First-principles data

SrReO4 [Ama2] / r2SCAN (remark: the magnetic order is undecided) / largest atomic moment: 0.10 μB / magnetisation: 0.04 T / size of the spin polarisation at Fermi level: 71 % / lead of parallel spins over the best other order: 2 meV per magnetic atom